DFT results

According to GGA-PBEsol, N interstitial at the 1/2⟨111⟩ screw dislocation in columbium in Im-3m (Burgers vector 1/2⟨111⟩, line along ⟨111⟩, one defect per 8.5 Å of line) has a shortest interatomic distance to N at the core of 2.06 Å, a net charge of N at the dislocation core from Löwdin population analysis of -0.60 e, a distance of the lowest-energy site from the dislocation core centre of 3.7 Å and a percentage excess in Voronoi volume at its preferred site in the pristine core of 1.1 %.